RPBE + transition-state theory with a kT/h prefactor run on Ge dangling bond bonded to two Si atoms and one Ge atom near the interface between SiO₂ and fully relaxed Si₀.₂₅Ge₀.₇₅(001), 0.9 Å into the Si0.25Ge0.75 from interface 1, total charge 0, reaction: Ge-H + H′2 → Ge-H′ + HH′ (remark: one path at one site in one model; the same calculation in HSE06 missed its lab check) finished: log₁₀ of the forward reaction rate (s⁻¹) including zero-point energy at 125 °C = -23.8, log₁₀ of the forward reaction rate (s⁻¹) including zero-point energy at 400 °C = -8.6
r2SCAN run on O interstitial in amorphous In-Ga-Zn-O (In:Ga:Zn = 4:2:3), at a site where it rests at charge 0 as a peroxide ion, with O bonded to In at 2.14 Å, In at 2.25 Å, In at 2.34 Å, and O bonded to In at 2.15 Å, Fermi level at the conduction band minimum, against ½O2 (remark: a learned potential made the glass; not checked against measurements, and a related check on crystals missed; a single hole may be bound too weakly; one site in one model) finished: defect formation energy, q = -1 = 0.52 eV
PW6B95-D3(BJ)//ωB97X-D3(BJ) run on gas-phase abstraction MoH2(EtCp)2 + CH3 → MoH2(cyclo[C(CH2CH2)CHCHCHCH])(EtCp) + CH4 (remark: the same calculation in ωB97M-V missed its lab check on transition metals' reaction enthalpies) finished: ΔH_rxn at 298 K = -18.3 kJ mol⁻¹
HSE06 run on rutile (TiO₂), substitutional Ni impurity at the Ti site, charge -1, spin 1/2, about C2h symmetry, nucleus: Ni with 6 O at 1.91 to 2.05 Å, part of the defect and with the most spin (remark: transition-metal guests' couplings missed their lab check; the orbital term is left out, and may be large) finished: ⁶¹Ni anisotropic hyperfine interaction constant b (A∥ = a + 2b) = -71.9 MHz
HISS run on wurtzite ZnO in P63mc, As on Zn's site, net spin 0 μB at charge +3 and 1 μB at charge +2 (remark: one charge is never the lowest (negative U); this method missed its lab check) finished: trap level Et − Ev (3+/2+) = 2.96 eV, trap depth Ec − Et (3+/2+) = 0.50 eV
HSE06 run on a Ge dangling bond (backed by two Si and one Ge) near the interface of SiO2 on relaxed Si0.5Ge0.5(001), 0.5 Å into the Si0.5Ge0.5 from interface 2, total charge 0, reaction: Ge-H + H2O → Ge-OH + H2 (remark: one path at one site in one model; the products have a lower arrangement; not checked against measurements) finished: final-state energy relative to the isolated neutral passivated site and gas-phase H₂O = 1.10 eV
LAK on r²SCAN geometries run on amorphous In-Ga-O with In:Ga = 1:5, Ga atom (bonded to 5 O; 3.82 Å from the defect) at interstitial H (charge -1; as H on metal; nearest metals Ga at 1.5 Å, Ga at 2.3 Å, Ga at 2.9 Å, Ga at 3.3 Å and In at 3.4 Å) (remark: such values missed their lab check; a learned potential made the glass; usually not the lowest form at this charge) finished: ⁷¹Ga NMR quadrupolar coupling parameter C_Q = -16.1 MHz
r²SCAN on HSE06 geometries run on alpha-quartz SiO2 in P3221, Ga on Si's site next to interstitial Li, charge -1, spin 1/2, about C1 symmetry, nucleus: Si with 4 O at 1.58 to 1.64 Å, 3.39 Å from the atom with the most spin (remark: this charge is never the stable one) finished: net spin within the atom's Voronoi cell = 0.003 electrons
r2SCAN run on Pt on Si's site near the interface of pseudomorphic Si0.75Ge0.25 on Si(001), 2.1 Å into the Si0.75Ge0.25 from interface 1, at a site bonded to 4 Si (remark: one site in one model; shallow levels aren't counted) finished: q(EF = E_VBM), Si₀.₇₅Ge₀.₂₅ = 0.00 e, stable charge q at the Si₀.₇₅Ge₀.₂₅ conduction-band edge Fermi level position = -1 e
r²SCAN on HSE06 geometries run on 2H-AlN, substitutional Ge impurity at the Al site next to a substitutional Ge impurity at the Al site, charge -1, spin 1/2, about Cs symmetry, nucleus: N with 3 Al at 1.81 to 1.93 Å and 1 Ge at 1.88 Å, 1.88 Å from the atom with the most spin (remark: this charge is never the stable one; in a test radical the isotropic part was over 25% off the all-electron value) finished: ¹⁴N Fermi contact hyperfine constant = 23.9 MHz, axial part b of the ¹⁴N hyperfine interaction (A∥ = a_iso + 2b) = 5.56 MHz
optB86b-vdW run on SnSSe-on-ZrSe₂ bilayer, AbC BcA stacked, with the SnSSe layer ordered S-Sn-Se upward, stacking order: bottom → top, anions: uppercase, in-plane lattices: strained to match (remark: not checked against measurements; rough, as the gap is nearly or fully closed) finished: electrostatic potential jump from the vacuum below to the vacuum above = 197.2 mV, interlayer shear phonon frequency with the layers treated as rigid = 12.8 cm⁻¹, interlayer breathing mode of rigid layers = 30.5 cm⁻¹
rev-vdW-DF2 run on Ni(Me-amd) adsorbed on Si-terminated NiSi2(111) precovered with 5.2 CH3 per nm², 1.15 nm² cell, Me-amd: N,N'-dimethylacetamidinate finished: net atoms-in-molecules (AIM) charge of the adsorbate = -0.78 e, ΔΦ (after minus before adsorption) = -0.86 eV, largest harmonic frequency of the adsorbed species = 3080 cm⁻¹
DD-PBE0 on HSE06 geometries run on beta-Ga2O3 in C2/m, Be on Ga's site next to F on O's site, charge +1, spin 1/2, on the Ga site with 4 O at a mean 1.84 Å and the O site with 3 Ga at a mean 1.91 Å, about C1 symmetry, nucleus: O with 3 Ga at 1.87 to 1.99 Å, 2.43 Å from the atom with the most spin finished: ¹⁷O hyperfine coupling (Axx + Ayy + Azz)/3 = -46.5 MHz, axial component of the ¹⁷O hyperfine tensor, (A∥ − A_iso)/2 = -33.8 MHz, ¹⁷O quadrupolar coupling constant CQ = 1.90 MHz, net spin within the atom's Voronoi cell = 0.197 electrons
ωB97M-V/SMD//B3LYP-D4 run on the aqueous cleavage of the Si-Ge bond of SiH(GeH3)2-GeH3 (a cluster model of SiGe) by OH⁻ with N(CH3)4⁺, 3 further explicit waters, etchant at 1 mol/L, its parts already together, associative path (remark: this method missed its lab check) finished: ΔEel(separated reactants → reactant complex) = -30.8 kJ mol⁻¹, electronic energy ΔE of the first TS (formation of the silicon-oxygen bond) with the isolated reactants as zero = -20.9 kJ mol⁻¹, first-intermediate (adduct) electronic energy relative to the free reactants = -45.2 kJ mol⁻¹, ΔE_elec of INT2 (bond broken, new group on the center) vs. separated reactants = -50.0 kJ mol⁻¹, electronic energy ΔE of the third TS (transfer of H) measured from the isolated reactants = -25.4 kJ mol⁻¹, relative electronic energy of the product complex (separated reactants set to zero) = -105.1 kJ mol⁻¹
RPBE//rev-vdW-DF2 run on formation of Ni(CH₂CHCH₂)(CH₂CHCH)* and H* from Ni(CH₂CHCH₂)₂* on the Al/Ni-terminated NiAl(110) slab with CH₃ preadsorbed at a surface density of 6.4 nm⁻², supercell area of 0.94 nm² (remark: the barrier may be far too high, as the path may not begin at the reactant's lowest pose) finished: transition-state level on the energy profile, with the gas-phase reactant as zero = 2.78 eV
HSE06 run on baddeleyite (ZrO₂), substitutional Pb impurity at the Zr site, charge -1, spin 1/2, about C1 symmetry, nucleus: O with 3 Zr at 2.13 to 2.23 Å and 1 Pb at 2.38 Å, 2.38 Å from the atom with the most spin (remark: this charge is never the stable one) finished: ¹⁷O hyperfine coupling (Axx + Ayy + Azz)/3 = -33.4 MHz, axial component of the ¹⁷O hyperfine tensor, (A∥ − A_iso)/2 = -10.8 MHz, ¹⁷O quadrupolar coupling constant CQ = -0.94 MHz, asymmetry parameter η = 0.42, net spin within the atom's Voronoi cell = 0.072 electrons, s-orbital spin population in the atom's PAW sphere = 0.004 electrons